Relaxed structures from a DFT study of Ru(EtCp)2 adsorbed on bare NiSi(010), in the setting Pnma, whose b is the shortest axis

They can include metastable forms and reference structures, such as a clean host or a free molecule. Learned potentials proposed many of the starting structures, and made any amorphous part.

A slab (C14H18Ni80RuSi80), relaxed in r2SCAN+rVV10 with the first 64 atoms held:
193
Lattice="15.057 0 0 -1.2938 15.0013 0 0 0 31" pbc="T T F"
Si 0.959 0.353 5
Si 8.488 0.353 5
Si 4.033 0.986 5
Si 11.562 0.986 5
Ni 6.283 1.199 5
Ni 13.811 1.199 5
Ni 0.978 2.612 5
Ni 8.506 2.612 5
Si 4.4 4.103 5
Si 11.929 4.103 5
Si -0.054 4.736 5
Si 7.474 4.736 5
Ni 2.195 4.949 5
Ni 9.724 4.949 5
Ni 4.419 6.363 5
Ni 11.947 6.363 5
Si 0.312 7.853 5
Si 7.841 7.853 5
Si 3.386 8.487 5
Si 10.915 8.487 5
Ni 5.636 8.699 5
Ni 13.165 8.699 5
Ni 0.331 10.113 5
Ni 7.859 10.113 5
Si 3.753 11.604 5
Si 11.282 11.604 5
Si -0.701 12.237 5
Si 6.827 12.237 5
Ni 1.548 12.45 5
Ni 9.077 12.45 5
Ni 3.772 13.863 5
Ni 11.3 13.863 5
Ni 2.463 1.138 6.674
Ni 9.991 1.138 6.674
Ni 4.686 2.551 6.674
Ni 12.215 2.551 6.674
Si 6.936 2.764 6.674
Si 14.464 2.764 6.674
Si 2.482 3.398 6.674
Si 10.01 3.398 6.674
Ni 5.904 4.888 6.674
Ni 13.432 4.888 6.674
Ni 0.599 6.302 6.674
Ni 8.127 6.302 6.674
Si 2.848 6.515 6.674
Si 10.377 6.515 6.674
Si 5.922 7.148 6.674
Si 13.451 7.148 6.674
Ni 1.816 8.639 6.674
Ni 9.344 8.639 6.674
Ni 4.04 10.052 6.674
Ni 11.568 10.052 6.674
Si 6.289 10.265 6.674
Si 13.818 10.265 6.674
Si 1.835 10.898 6.674
Si 9.363 10.898 6.674
Ni 5.257 12.389 6.674
Ni 12.785 12.389 6.674
Ni -0.048 13.802 6.674
Ni 7.48 13.802 6.674
Si 2.201 14.015 6.674
Si 9.73 14.015 6.674
Si 5.275 14.649 6.674
Si 12.804 14.649 6.674
Si 8.367 0.473 8.203
Si 11.688 0.866 8.188
Si 11.805 4.219 8.186
Si 0.077 4.622 8.186
Si 0.188 7.969 8.194
Si 3.505 8.378 8.196
Si 3.633 11.72 8.194
Si 6.941 12.138 8.203
Ni 13.911 1.151 8.349
Ni 9.667 5.018 8.341
Si 1.049 0.296 8.421
Si 3.97 1.071 8.423
Ni 6.224 1.28 8.371
Ni 1.071 2.56 8.37
Ni 8.45 2.716 8.4
Si 4.485 4.042 8.421
Si 7.406 4.794 8.397
Ni 2.292 4.904 8.352
Ni 4.496 6.309 8.359
Ni 11.896 6.452 8.35
Si 7.918 7.832 8.395
Ni 5.722 8.669 8.361
Ni 13.096 8.779 8.373
Ni 7.939 10.078 8.377
Ni 0.277 10.204 8.36
Si 11.369 11.53 8.436
Si -0.763 12.314 8.418
Ni 9.168 12.403 8.359
Ni 1.49 12.531 8.374
Ni 11.385 13.802 8.37
Ni 3.72 13.955 8.352
Si 10.826 8.558 8.466
Ni 10.016 1.145 9.626
Ni 12.218 2.561 9.602
Ni 13.456 4.874 9.607
Ni 0.588 6.313 9.628
Ni 1.825 8.629 9.632
Ni 4.027 10.073 9.626
Ni 5.265 12.388 9.645
Ni 7.467 13.823 9.642
Si 14.434 2.835 9.902
Si 10.116 3.404 9.937
Si 2.807 6.582 9.907
Si 13.52 7.117 9.898
Si 6.261 10.346 9.932
Si 1.912 10.863 9.913
Si 9.689 14.101 9.905
Si 5.342 14.625 9.919
Ni 8.083 6.338 10.105
Si 10.414 6.42 10.143
Si 5.845 7.166 10.143
Ni 2.542 1.139 10.249
Si 6.959 2.721 10.199
Si 2.412 3.434 10.17
Ni 5.955 4.885 10.216
Si 13.82 10.174 10.171
Si 9.286 10.905 10.164
Ni 12.855 12.385 10.233
Ni -0.053 13.878 10.245
Si 2.243 13.948 10.167
Si 12.733 14.679 10.159
Ni 4.674 2.627 10.259
Ni 9.381 8.602 10.32
Ni 11.539 10.091 10.272
Ni 13.515 1.529 11.512
Ni 8.843 2.387 11.48
Si 12.236 3.776 11.544
Ni 1.902 5.273 11.52
Ni 12.304 6.104 11.479
Ni 5.326 9.01 11.485
Ni 0.646 9.838 11.498
Ni 8.799 12.762 11.497
Ni 4.115 13.602 11.532
Si 8.733 0.062 11.575
Si 0.659 0.71 11.618
Si 4.405 0.72 11.642
Ni 6.605 1.02 11.613
Si 11.215 1.189 11.582
Ni 0.757 2.929 11.601
Si 4.102 4.457 11.648
Si -0.405 4.959 11.578
Ni 4.198 6.67 11.597
Si 0.481 7.528 11.576
Ni 13.4 8.493 11.603
Si 3.026 8.683 11.585
Ni 7.663 10.387 11.637
Si 3.99 11.272 11.587
Si 10.993 11.948 11.594
Si -0.331 11.965 11.596
Ni 1.869 12.258 11.6
Si 6.5 12.43 11.571
Ni 11.087 14.165 11.592
Si 7.833 4.551 11.66
Ni 10.112 4.736 11.715
Si 7.469 8.144 11.66
Si 11.15 8.216 11.824
H 9.411 6.601 12.513
Ru 9.188 8.264 13.24
C 9.066 5.948 13.389
C 7.73 5.258 13.496
H 6.83 5.86 13.616
H 6.317 2.912 13.922
H 8.427 11.122 13.879
C 9.997 5.138 14.055
H 5.991 9.538 14.081
H 11.047 5.37 14.167
H 10.993 10.387 14.211
C 8.761 10.185 14.307
C 7.962 4.136 14.416
C 10.13 9.81 14.509
C 9.303 4.061 14.697
C 6.881 3.195 14.824
H 8.052 1.378 14.892
C 7.916 9.197 14.921
C 6.431 9.269 15.049
C 10.144 8.572 15.21
H 9.787 3.277 15.262
H 6.04 8.28 15.304
H 6.157 3.732 15.45
C 8.776 8.194 15.434
C 7.369 1.941 15.533
H 11.018 8.027 15.529
H 6.53 1.291 15.782
H 6.361 11.295 15.825
H 8.45 7.286 15.921
C 6.006 10.299 16.097
H 4.918 10.338 16.169
H 7.893 2.184 16.459
H 6.408 10.054 17.082

A slab (C14H18Ni80RuSi80), relaxed in r2SCAN+rVV10 with the first 64 atoms held:
193
Lattice="15.057 0 0 -1.2938 15.0013 0 0 0 31" pbc="T T F"
Si 0.959 0.353 5
Si 8.488 0.353 5
Si 4.033 0.986 5
Si 11.562 0.986 5
Ni 6.283 1.199 5
Ni 13.811 1.199 5
Ni 0.978 2.612 5
Ni 8.506 2.612 5
Si 4.4 4.103 5
Si 11.929 4.103 5
Si -0.054 4.736 5
Si 7.474 4.736 5
Ni 2.195 4.949 5
Ni 9.724 4.949 5
Ni 4.419 6.363 5
Ni 11.947 6.363 5
Si 0.312 7.853 5
Si 7.841 7.853 5
Si 3.386 8.487 5
Si 10.915 8.487 5
Ni 5.636 8.699 5
Ni 13.165 8.699 5
Ni 0.331 10.113 5
Ni 7.859 10.113 5
Si 3.753 11.604 5
Si 11.282 11.604 5
Si -0.701 12.237 5
Si 6.827 12.237 5
Ni 1.548 12.45 5
Ni 9.077 12.45 5
Ni 3.772 13.863 5
Ni 11.3 13.863 5
Ni 2.463 1.138 6.674
Ni 9.991 1.138 6.674
Ni 4.686 2.551 6.674
Ni 12.215 2.551 6.674
Si 6.936 2.764 6.674
Si 14.464 2.764 6.674
Si 2.482 3.398 6.674
Si 10.01 3.398 6.674
Ni 5.904 4.888 6.674
Ni 13.432 4.888 6.674
Ni 0.599 6.302 6.674
Ni 8.127 6.302 6.674
Si 2.848 6.515 6.674
Si 10.377 6.515 6.674
Si 5.922 7.148 6.674
Si 13.451 7.148 6.674
Ni 1.816 8.639 6.674
Ni 9.344 8.639 6.674
Ni 4.04 10.052 6.674
Ni 11.568 10.052 6.674
Si 6.289 10.265 6.674
Si 13.818 10.265 6.674
Si 1.835 10.898 6.674
Si 9.363 10.898 6.674
Ni 5.257 12.389 6.674
Ni 12.785 12.389 6.674
Ni -0.048 13.802 6.674
Ni 7.48 13.802 6.674
Si 2.201 14.015 6.674
Si 9.73 14.015 6.674
Si 5.275 14.649 6.674
Si 12.804 14.649 6.674
Si 8.377 0.46 8.201
Si 11.694 0.875 8.201
Si 11.798 4.219 8.186
Si 0.073 4.622 8.185
Si 0.186 7.977 8.184
Si 3.513 8.372 8.193
Si 3.634 11.715 8.195
Si 6.953 12.126 8.193
Ni 1.052 2.558 8.339
Ni 11.891 6.458 8.348
Si 1.027 0.285 8.404
Si 4.002 1.061 8.397
Ni 13.922 1.15 8.4
Ni 6.239 1.275 8.377
Ni 8.452 2.7 8.36
Si 7.394 4.816 8.434
Ni 2.291 4.906 8.351
Ni 9.656 5.029 8.371
Ni 4.505 6.302 8.37
Si 7.923 7.798 8.418
Si 10.85 8.571 8.421
Ni 5.732 8.653 8.363
Ni 13.104 8.788 8.37
Ni 7.945 10.061 8.374
Ni 0.278 10.207 8.352
Si 11.372 11.548 8.423
Si -0.768 12.318 8.423
Ni 9.172 12.405 8.353
Ni 1.489 12.524 8.362
Ni 11.388 13.811 8.373
Ni 3.735 13.948 8.362
Si 4.48 4.022 8.463
Ni 10.013 1.127 9.638
Ni 12.22 2.576 9.624
Ni 13.441 4.892 9.598
Ni 0.583 6.327 9.602
Ni 1.829 8.63 9.625
Ni 4.028 10.061 9.629
Ni 5.278 12.38 9.623
Ni 7.477 13.811 9.639
Si 14.461 2.87 9.933
Si 10.101 3.364 9.905
Si 2.815 6.584 9.899
Si 13.524 7.124 9.901
Si 6.247 10.341 9.913
Si 1.905 10.864 9.907
Si 9.699 14.081 9.915
Si 5.359 14.63 9.935
Ni 2.504 1.093 10.116
Si 2.381 3.422 10.135
Si 2.233 13.942 10.149
Si 6.95 2.676 10.169
Ni 8.117 6.372 10.232
Si 10.414 6.448 10.16
Si 5.826 7.139 10.176
Ni 9.42 8.639 10.246
Ni 11.563 10.131 10.248
Si 13.861 10.197 10.171
Si 9.291 10.932 10.167
Ni -0.051 13.854 10.231
Si 12.767 14.67 10.2
Ni 4.65 2.579 10.312
Ni 5.947 4.862 10.266
Ni 12.864 12.384 10.26
Ni 13.562 1.513 11.48
Ni 8.845 2.359 11.497
Si -0.409 5.014 11.537
Ni 1.906 5.281 11.468
Ni 12.303 6.095 11.511
Ni 5.333 8.989 11.496
Ni 0.683 9.845 11.522
Ni 8.784 12.771 11.527
Ni 4.114 13.581 11.493
Si 8.723 0.039 11.567
Si 11.255 1.208 11.57
Si 12.164 3.775 11.579
Si 7.849 4.475 11.579
Ni 10.047 4.762 11.592
Ni 4.187 6.586 11.618
Si 0.566 7.519 11.578
Si 7.537 8.2 11.595
Si 11.298 8.219 11.618
Ni 13.5 8.504 11.601
Si 3.042 8.64 11.575
Ni 7.639 10.417 11.601
Si 3.98 11.261 11.584
Si 10.983 11.954 11.636
Ni 1.875 12.257 11.598
Si 6.473 12.446 11.586
Ni 11.096 14.17 11.604
Si 4.369 0.64 11.671
Si 0.746 0.688 11.688
Ni 6.587 1.016 11.654
Ni 0.732 2.979 11.71
Si -0.322 11.968 11.65
Si 4.11 4.315 11.794
H 2.675 2.423 12.483
Ru 4.338 2.386 13.232
C 2.038 2.076 13.368
C 1.466 0.695 13.54
H 0.848 14.856 13.688
H 7.147 1.552 13.918
C 1.141 2.974 13.967
H 1.303 4.04 14.048
H 4.564 6.057 13.971
H 6.545 4.163 14.084
C 6.229 1.961 14.323
C 0.335 0.897 14.445
C 5.921 3.356 14.441
C 0.108 2.233 14.648
H 13.179 2.947 14.593
H 14.762 0.091 14.801
C 5.19 1.227 14.975
H 5.128 0.153 15.057
H 14.521 4.953 15.143
C 4.673 6.04 15.065
C 4.699 3.501 15.164
C 13.988 2.855 15.33
H 5.737 6.131 15.292
C 4.241 2.168 15.447
H 2.998 4.739 15.476
H 4.168 6.923 15.453
C 4.077 4.771 15.655
C 14.27 4.231 15.924
H 3.315 1.928 15.951
H 13.619 2.171 16.099
H 13.393 4.613 16.447
H 0.043 4.196 16.634
H 4.192 4.794 16.747

The free adsorbate (C14H18Ru), relaxed in r2SCAN+rVV10:
33
C14H18Ru
Ru 0.946 0.203 -0.347
C 0.761 2.367 -0.504
C -0.287 1.861 0.331
C -1.756 2.04 0.122
C -2.274 3.325 0.772
C 0.337 1.241 1.462
C 1.754 1.352 1.318
C 2.016 2.051 0.1
H 0.619 2.895 -1.435
H -1.968 2.055 -0.95
H -2.286 1.177 0.535
H -2.088 3.318 1.847
H -3.347 3.442 0.614
H -1.771 4.2 0.356
H -0.184 0.766 2.281
H 2.494 0.979 2.008
H 2.991 2.298 -0.291
C 1.702 -1.839 -0.4
C 0.271 -1.865 -0.325
C -0.554 -2.536 0.725
C -0.853 -3.995 0.375
C -0.225 -1.217 -1.502
C 0.888 -0.786 -2.288
C 2.082 -1.173 -1.604
H 2.374 -2.254 0.336
H -0.03 -2.483 1.683
H -1.491 -1.986 0.852
H 0.071 -4.565 0.267
H -1.396 -4.063 -0.569
H -1.458 -4.469 1.149
H -1.268 -1.078 -1.747
H 0.838 -0.265 -3.231
H 3.091 -0.994 -1.941

A slab (C14H18Ni80RuSi80), relaxed in rev-vdW-DF2 with the first 64 atoms held:
193
Lattice="15.1925 0 0 -1.3054 15.1363 0 0 0 31.279" pbc="T T F"
Si 0.968 0.356 5.045
Si 8.564 0.356 5.045
Si 4.069 0.995 5.045
Si 11.666 0.995 5.045
Ni 6.34 1.21 5.045
Ni 13.935 1.21 5.045
Ni 0.987 2.635 5.045
Ni 8.583 2.635 5.045
Si 4.44 4.14 5.045
Si 12.036 4.14 5.045
Si -0.054 4.779 5.045
Si 7.541 4.779 5.045
Ni 2.215 4.993 5.045
Ni 9.812 4.993 5.045
Ni 4.459 6.42 5.045
Ni 12.055 6.42 5.045
Si 0.315 7.924 5.045
Si 7.912 7.924 5.045
Si 3.417 8.563 5.045
Si 11.013 8.563 5.045
Ni 5.687 8.777 5.045
Ni 13.284 8.777 5.045
Ni 0.334 10.204 5.045
Ni 7.93 10.204 5.045
Si 3.787 11.708 5.045
Si 11.383 11.708 5.045
Si -0.707 12.347 5.045
Si 6.888 12.347 5.045
Ni 1.562 12.562 5.045
Ni 9.159 12.562 5.045
Ni 3.806 13.988 5.045
Ni 11.402 13.988 5.045
Ni 2.485 1.148 6.734
Ni 10.081 1.148 6.734
Ni 4.728 2.574 6.734
Ni 12.325 2.574 6.734
Si 6.998 2.789 6.734
Si 14.594 2.789 6.734
Si 2.504 3.429 6.734
Si 10.1 3.429 6.734
Ni 5.957 4.932 6.734
Ni 13.553 4.932 6.734
Ni 0.604 6.359 6.734
Ni 8.2 6.359 6.734
Si 2.874 6.574 6.734
Si 10.47 6.574 6.734
Si 5.975 7.212 6.734
Si 13.572 7.212 6.734
Ni 1.832 8.717 6.734
Ni 9.428 8.717 6.734
Ni 4.076 10.143 6.734
Ni 11.672 10.143 6.734
Si 6.346 10.357 6.734
Si 13.942 10.357 6.734
Si 1.851 10.996 6.734
Si 9.447 10.996 6.734
Ni 5.304 12.5 6.734
Ni 12.9 12.5 6.734
Ni -0.048 13.926 6.734
Ni 7.547 13.926 6.734
Si 2.221 14.141 6.734
Si 9.818 14.141 6.734
Si 5.323 14.781 6.734
Si 12.919 14.781 6.734
Si 8.473 0.463 8.3
Si 11.776 0.897 8.281
Si 11.936 4.245 8.276
Si 0.068 4.687 8.274
Si 0.216 8.032 8.283
Si 3.525 8.48 8.288
Si 3.693 11.816 8.287
Si 6.991 12.28 8.3
Ni 14.026 1.165 8.414
Ni 6.293 1.28 8.432
Ni 1.07 2.595 8.434
Ni 2.305 4.954 8.42
Ni 9.766 5.054 8.41
Ni 4.526 6.378 8.424
Ni 12.008 6.501 8.417
Ni 5.767 8.752 8.433
Ni 13.226 8.85 8.439
Ni 8 10.182 8.444
Ni 0.287 10.29 8.425
Ni 9.243 12.519 8.429
Ni 1.516 12.636 8.439
Ni 11.476 13.938 8.435
Ni 3.758 14.074 8.424
Si 1.061 0.315 8.486
Si 4.021 1.087 8.489
Ni 8.533 2.731 8.471
Si 4.527 4.096 8.484
Si 7.488 4.841 8.461
Si 7.997 7.92 8.462
Si 10.941 8.638 8.529
Si 11.478 11.65 8.504
Si -0.753 12.432 8.485
Ni 12.326 2.583 9.732
Ni 13.583 4.913 9.735
Ni 10.11 1.151 9.779
Ni 0.59 6.373 9.758
Ni 1.844 8.704 9.765
Ni 4.058 10.169 9.763
Ni 5.314 12.501 9.787
Ni 7.531 13.953 9.799
Si 14.565 2.838 9.989
Si 10.195 3.432 10.026
Si 2.831 6.625 9.996
Si 13.625 7.178 9.983
Si 6.317 10.424 10.019
Si 1.908 10.961 10.003
Si 9.78 14.203 9.998
Si 5.369 14.759 10.012
Si 2.434 3.463 10.24
Ni 8.158 6.394 10.171
Si 10.506 6.474 10.219
Si 5.892 7.222 10.216
Si 13.949 10.274 10.238
Si 9.387 10.993 10.229
Si 2.251 14.082 10.236
Si 12.853 14.812 10.228
Ni 2.553 1.155 10.31
Ni 4.71 2.649 10.318
Si 7.004 2.747 10.256
Ni 6.004 4.93 10.282
Ni 11.652 10.172 10.336
Ni 12.971 12.499 10.297
Ni -0.056 14.002 10.309
Ni 9.472 8.673 10.383
Ni 13.668 1.515 11.627
Ni 8.862 2.462 11.576
Ni 1.954 5.284 11.628
Ni 12.388 6.183 11.586
Ni 5.404 9.054 11.587
Ni 0.614 9.96 11.609
Ni 8.939 12.819 11.603
Ni 4.091 13.776 11.636
Si 8.752 0.129 11.707
Si 0.695 0.682 11.735
Ni 6.61 1.062 11.699
Si 11.368 1.123 11.718
Ni 0.786 2.921 11.689
Si 12.318 3.835 11.673
Si -0.369 4.964 11.704
Ni 4.251 6.698 11.691
Si 0.444 7.632 11.7
Si 7.559 8.191 11.74
Ni 13.493 8.591 11.688
Si 3.091 8.727 11.713
Ni 7.766 10.441 11.716
Si 3.987 11.428 11.713
Si 11.141 12.003 11.717
Si -0.373 12.104 11.715
Ni 1.846 12.392 11.688
Si 6.622 12.494 11.691
Ni 11.226 14.239 11.678
Si 4.39 0.766 11.757
Si 4.17 4.464 11.756
Si 7.874 4.624 11.751
Ni 10.179 4.793 11.811
Si 11.237 8.315 11.923
H 9.495 6.675 12.577
Ru 9.272 8.342 13.341
C 9.136 6.044 13.48
C 7.789 5.368 13.591
H 6.886 5.984 13.701
H 6.327 3.037 14.048
H 8.456 11.193 14.01
C 10.06 5.217 14.149
H 6.044 9.451 14.163
H 11.12 5.44 14.272
H 11.048 10.504 14.328
C 8.811 10.251 14.43
C 8.002 4.248 14.524
C 10.192 9.901 14.623
C 9.348 4.153 14.804
C 6.901 3.33 14.95
C 7.984 9.238 15.038
H 8.035 1.478 15.056
C 6.492 9.272 15.159
C 10.235 8.654 15.319
H 9.825 3.364 15.383
C 8.871 8.245 15.544
H 6.131 8.285 15.491
H 6.18 3.897 15.569
H 11.128 8.122 15.636
C 7.361 2.076 15.688
H 6.335 11.361 15.769
H 6.501 1.446 15.951
H 8.562 7.322 16.034
C 6.017 10.368 16.121
H 4.92 10.371 16.185
H 7.894 2.327 16.617
H 6.424 10.221 17.132

A slab (C14H18Ni80RuSi80), relaxed in vdW-DF2 with the first 64 atoms held:
193
Lattice="15.6532 0 0 -1.345 15.5953 0 0 0 32.2276" pbc="T T F"
Si 0.997 0.367 5.198
Si 8.824 0.367 5.198
Si 4.193 1.025 5.198
Si 12.02 1.025 5.198
Ni 6.532 1.247 5.198
Ni 14.358 1.247 5.198
Ni 1.017 2.715 5.198
Ni 8.843 2.715 5.198
Si 4.574 4.266 5.198
Si 12.401 4.266 5.198
Si -0.056 4.923 5.198
Si 7.77 4.923 5.198
Ni 2.282 5.145 5.198
Ni 10.109 5.145 5.198
Ni 4.594 6.615 5.198
Ni 12.42 6.615 5.198
Si 0.324 8.164 5.198
Si 8.151 8.164 5.198
Si 3.52 8.823 5.198
Si 11.347 8.823 5.198
Ni 5.859 9.043 5.198
Ni 13.686 9.043 5.198
Ni 0.344 10.514 5.198
Ni 8.17 10.514 5.198
Si 3.902 12.063 5.198
Si 11.729 12.063 5.198
Si -0.729 12.722 5.198
Si 7.097 12.722 5.198
Ni 1.609 12.943 5.198
Ni 9.436 12.943 5.198
Ni 3.921 14.412 5.198
Ni 11.748 14.412 5.198
Ni 2.56 1.183 6.938
Ni 10.387 1.183 6.938
Ni 4.872 2.652 6.938
Ni 12.699 2.652 6.938
Si 7.211 2.873 6.938
Si 15.037 2.873 6.938
Si 2.58 3.533 6.938
Si 10.406 3.533 6.938
Ni 6.138 5.082 6.938
Ni 13.964 5.082 6.938
Ni 0.623 6.552 6.938
Ni 8.449 6.552 6.938
Si 2.961 6.773 6.938
Si 10.788 6.773 6.938
Si 6.157 7.431 6.938
Si 13.984 7.431 6.938
Ni 1.888 8.981 6.938
Ni 9.714 8.981 6.938
Ni 4.2 10.45 6.938
Ni 12.026 10.45 6.938
Si 6.538 10.672 6.938
Si 14.365 10.672 6.938
Si 1.908 11.33 6.938
Si 9.734 11.33 6.938
Ni 5.465 12.88 6.938
Ni 13.291 12.88 6.938
Ni -0.05 14.349 6.938
Ni 7.776 14.349 6.938
Si 2.288 14.57 6.938
Si 10.115 14.57 6.938
Si 5.484 15.229 6.938
Si 13.311 15.229 6.938
Si 8.816 0.464 8.608
Si 4.215 1.047 8.648
Si 12.072 1.029 8.631
Ni 6.53 1.25 8.646
Si 12.4 4.298 8.641
Si 0.018 4.912 8.607
Si 0.346 8.213 8.638
Si 3.58 8.833 8.631
Si 11.382 8.828 8.65
Ni 13.705 9.018 8.649
Si 3.865 12.106 8.613
Si 11.746 12.098 8.64
Si 7.134 12.712 8.605
Ni 9.456 12.928 8.633
Si 1.005 0.381 8.659
Ni 14.39 1.193 8.676
Ni 1.006 2.711 8.657
Ni 8.807 2.781 8.716
Si 4.615 4.311 8.659
Si 7.807 4.997 8.691
Ni 2.326 5.114 8.664
Ni 10.13 5.128 8.651
Ni 4.588 6.629 8.662
Ni 12.384 6.629 8.695
Si 8.202 8.186 8.723
Ni 5.896 9.01 8.68
Ni 0.311 10.537 8.663
Ni 8.145 10.523 8.657
Si -0.724 12.73 8.678
Ni 1.601 12.922 8.663
Ni 3.867 14.441 8.651
Ni 11.731 14.414 8.665
Ni 5.453 12.892 10.25
Ni 7.739 14.423 10.235
Ni 12.706 2.675 10.343
Ni 14.053 5.048 10.296
Ni 0.641 6.591 10.332
Si 14.078 7.365 10.318
Ni 1.976 8.973 10.35
Si 6.459 10.744 10.34
Si 9.733 11.296 10.346
Si 10.063 14.593 10.346
Si 5.49 15.184 10.33
Ni 2.613 1.166 10.393
Ni 10.468 1.168 10.367
Ni 4.85 2.728 10.406
Si 7.142 2.906 10.42
Si 15.004 2.859 10.374
Si 2.579 3.483 10.409
Si 10.491 3.512 10.392
Si 2.936 6.801 10.376
Si 6.184 7.412 10.414
Ni 9.815 8.967 10.414
Ni 4.174 10.511 10.358
Ni 11.983 10.484 10.36
Si 14.296 10.663 10.393
Si 1.922 11.286 10.377
Ni 13.322 12.798 10.444
Ni -0.097 14.386 10.414
Si 2.221 14.568 10.409
Si 13.27 15.125 10.447
Ni 6.237 5.098 10.497
Si 10.723 6.731 10.451
Ni 8.422 6.665 10.619
Ni 8.887 2.706 11.807
Ni 12.521 6.59 11.82
Ni 9.331 13.011 11.836
Ni 6.577 1.205 11.879
Ni 14.36 1.232 11.923
Ni 0.994 2.741 11.929
Ni 2.266 5.175 11.908
Ni 4.583 6.712 11.926
Ni 13.831 8.969 11.891
Ni 5.969 9.088 11.918
Ni 0.349 10.505 11.889
Ni 8.079 10.759 11.886
Ni 1.638 12.916 11.924
Ni 11.658 14.285 11.944
Ni 3.942 14.409 11.901
Si 8.764 0.401 12.007
Si 4.304 0.929 12.042
Si 4.445 4.434 12.006
Si 7.021 12.818 12.023
Si 0.902 0.454 12.064
Si 12.106 0.841 12.072
Si 12.507 4.296 12.069
Si -0.013 4.841 12.062
Ni 10.302 5.075 12.051
Si 0.377 8.201 12.08
Si 3.649 8.817 12.074
Si 3.824 12.114 12.091
Si -0.632 12.612 12.098
Si 7.983 4.848 12.167
Si 8.265 8.511 12.223
Si 11.571 8.661 12.154
Si 11.357 11.943 12.231
Ru 10.085 9.893 13.423
H 5.842 3.14 14.117
C 7.808 5.248 14.146
H 9.681 6.58 14.106
H 7.043 6.016 14.269
C 9.249 5.623 14.354
C 7.647 3.971 14.898
H 6.676 10.363 14.903
C 9.866 4.589 15.031
C 6.329 3.27 15.093
H 7.035 1.207 15.23
H 7.256 11.998 15.168
H 10.915 4.543 15.288
C 8.888 3.579 15.353
C 11.077 10.402 15.443
C 8.745 10.489 15.442
C 9.926 11.276 15.412
H 9.959 12.355 15.374
H 8.503 8.258 15.525
C 9.165 9.108 15.457
C 10.599 9.054 15.493
H 12.108 10.713 15.49
C 7.322 10.973 15.543
H 11.201 8.165 15.588
H 5.658 3.935 15.654
C 6.41 1.902 15.796
H 5.414 1.462 15.879
H 9.109 2.659 15.875
H 6.824 1.996 16.803
C 6.792 10.915 16.999
H 5.759 11.267 17.037
H 6.817 9.893 17.384
H 7.394 11.541 17.66
